Computed values

Task: estimate the SOGGA result for RhIn4 intermetallic [P2/m, No. 10].
Answer: density of electronic states g(E) within roughly 0.4 eV on either side of the Fermi level 0.495 states/eV per atom

Q: What does HSE06 give for a (110) slab of Y5RhPd4 intermetallic [P4/mmm, No. 123] (9.8 Å slab) (remark: doubtful: it includes the strain energy of another functional's geometry)?
A: The surface formation energy is 1.08 J/m².

Q: What does N12-SX give for a thin (10-10)-oriented layer of calcium gold antimonide CaAuSb (around 8 angstroms thick, outermost gold swapped out for silver)?
A: The theoretical band-gap energy is 0.47 eV.

Q: What does r2SCAN give for the point defect Sb_S in Pt2SSe [P-4m2, No. 115] (1 out of 8)?
A: The substitution energy is 1.91 eV.

Q: What does PBEsol give for the point defect Vac_Sc[0] in ScPdIn5 intermetallic [P4/mmm, No. 123] (28-atom supercell)?
A: The density of electronic states g(E) within roughly 0.4 eV on either side of the Fermi level is 0.364 states/eV per atom.

Q: What does r2SCAN+SOC give for the magnesium silicide Mg3Si2 [P4/mbm, No. 127]?
A: The density of electronic states g(E) within roughly 0.4 eV on either side of the Fermi level is 0.263 states/eV per atom.

Task: estimate the PBEsol result for NiCu2Ru6 [Immm].
Answer: volume per atom 12.6 Å³ per atom

Q: What does AM05 give for the point defect Ge_Ga in scandium gallium aluminum nitride ScGa2AlN4 [Cmmm, No. 65] (1 out of 8) (remark: doubtful: it includes the strain energy of another functional's geometry)?
A: The substitution energy is 1.17 eV.

Task: estimate the WC result for the gold indium antimonide Au3InSb [P3m1, No. 156].
Answer: density of electronic states g(E) within roughly 0.4 eV on either side of the Fermi level 0.321 states/eV per atom

Q: What does vdW-DF2 give for the strontium chromium fluoride SrCrF6 [R-3m, No. 166]?
A: The density of electronic states g(E) within roughly 0.2 eV on either side of the Fermi level is 0.671 states/eV per atom, the spin polarization around the Fermi energy is 100 % and the max. atomic spin moment m_s is 1.867 μB.

Q: What does LAK give for the point defect Pb_i[0] in lead germanide PbGe3 [P-4m2, No. 115] (32-atom supercell) (remark: doubtful: the cells may differ in a second way, such as a distortion that only some of them made, so their differences needn't come from the stated change)?
A: The density of electronic states g(E) within roughly 0.4 eV on either side of the Fermi level is 0.336 states/eV per atom.

Q: What does HSE06 give for the point defect O_N (site 5 of 6) in hafnium niobium molybdenum nitride HfNb3Mo2N6 [P3m1, No. 156] (with 16.7% oxygen)?
A: The density of electronic states g(E) within roughly 0.4 eV on either side of the Fermi level is 0.306 states/eV per atom.

Task: estimate the HSE06 result for the rubidium calcium vanadium chloride RbCaVCl6 [P312, No. 149] (remark: doubtful).
Answer: theoretical largest spacing between adjacent energy levels near the Fermi level 2.844 eV

Q: What does r2SCAN give for the point defect Hf_Y in yttrium aluminum silicide Y2Al3Si2 [C2/m, No. 12] (1 out of 8)?
A: The length of lattice vector a is 10.07 angstrom, the b is 4.012 angstrom, the c-axis length is 6.577 angstrom, the ⟨d⟩ from the doped site to its 11 NNs is 2.983 angstrom and the change in cell volume per atom is -2.023 %.

Task: estimate the PBEsol result for a (110) slab of ruthenium osmium telluride RuOsTe4 [P2/m, No. 10] (12.8 Å slab).
Answer: conduction band minimum below the vacuum level 4.26 eV

Q: What does HSE06 give for the point defect Sn_In in cesium lead indium chloride CsPbInCl6 [P312, No. 149] (with 25% tin)?
A: The length of lattice vector a is 7.239 angstrom, the c-axis length is 7.548 angstrom, the ⟨d⟩ from the doped site to its 6 NNs is 2.631 angstrom and the change in cell volume per atom is 0.692 %.

Task: estimate the MACE-MPA-0 (machine-learned potential) result for FeCoNi3 intermetallic [Cm, No. 8].
Answer: E_f -0.04 eV/atom

Q: What does r2SCAN+rVV10 give for the point defect Pt_Ru in Ru2Cl5I [Amm2, No. 38] (1 out of 8)?
A: The length of lattice vector a is 5.746 angstrom, the b is 10.68 angstrom, the c-axis length is 6.415 angstrom, the ⟨d⟩ from the doped site to its 8 NNs is 2.573 angstrom and the change in cell volume per atom is 1.690 %.

Task: estimate the SOGGA result for the point defect Rh_Sr in tetragonal strontium hafnium oxide (1 out of 6).
Answer: substitution energy 9.16 eV

Task: estimate the r2SCAN result for the point defect Ge_Sb in Ti2SbS [R3m, No. 160] (1 out of 16).
Answer: length of lattice vector a 3.558 angstrom, c-axis length 19.32 angstrom, ⟨d⟩ from the doped site to its 6 NNs 2.751 angstrom and change in cell volume per atom -0.593 %

Q: What does GW (G0W0@PBEsol) give for B2CS [I-42d, No. 122]?
A: The theoretical band-gap energy is 1.97 eV.

Task: estimate the RS-DDH result for a neutral S vacancy (4-fold site) in CaSn2S5 [Pmmn] (32-atom cell).
Answer: theoretical largest spacing between adjacent energy levels near the Fermi level 2.251 eV and theoretical ε(lowest unoccupied) − ε(highest occupied) 2.251 eV

Task: estimate the PBEsol result for the point defect La_Y (14-fold site) in Y4RuPt3 intermetallic [P4/mmm, No. 123] (1 out of 16).
Answer: density of electronic states g(E) within roughly 0.4 eV on either side of the Fermi level 0.447 states/eV per atom

Task: estimate the PBEsol result for a thin (10-10)-oriented layer of Fe3Sn intermetallic (film thickness ~9 Å).
Answer: E_vac − E_F 4.63 eV